Formula & Symmetry & Functional & Result \\
\hline
UMg$_2$Tl$_2$Se$_6$ & C2/m & r2SCAN+rVV10 & volume 27.7 Å³ per atom \\
Cs$_6$AtBr$_5$ & C2/m & r2SCAN+rVV10 & energy of formation -1.94 eV per atom \\
AlSiO$_4$H & P2$_1$/c & r2SCAN meta-GGA & elastic constant (C46) -26.5 GPa \\
BaNaBS$_3$ & C2/m & r2SCAN + spin-orbit coupling & r2SCAN gap with the coupling 2.60 eV \\
MoScSr$_4$O$_8$ & P2/m & r2SCAN+U & field gradient Vzz (Sc) -1.57 ×10²¹ V/m²; field gradient's asymmetry (Sc) 0.07; quadrupole coupling size (Sc) 8.35 MHz; highest NQR line (Sc) 1.79 MHz; field gradient Vzz (Mo) -13.8 ×10²¹ V/m²; field gradient's asymmetry (Mo) 0.55 \\
InNb$_4$Hf & Cmmm & r2SCAN meta-GGA & bulk modulus 137 GPa \\
CuIr$_5$Y$_6$ & Immm & r2SCAN meta-GGA & resistivity times mean free path along worst axis 21.8 ×10⁻¹⁶ Ω m² \\
Ca3Pt4Al7 & C2/m & r2SCAN meta-GGA & electrons per atom (filled shells, Pt 5d) 9.2; band centre from the Fermi level (filled shells, Pt 5d) -3.90 eV; electrons per atom (filled shells, Al 3p) 2.3; band centre from the Fermi level (filled shells, Al 3p) -3.39 eV \\